We ran r2SCAN + T-matrix and Boltzmann transport on an Y atom occupying an In lattice site in cubic InAs (space group F4̄3m) (charge-neutral) (remark: this method missed its lab check; the host's gap nearly or wholly closes in this functional) and found that its critical defect density n_c for a 10% loss of lattice thermal conductivity (LTC) at 300 K is 7.8e+18 cm⁻³ and its critical defect density n_c for a 50% loss of lattice thermal conductivity (LTC) at 300 K is 1.5e+20 cm⁻³.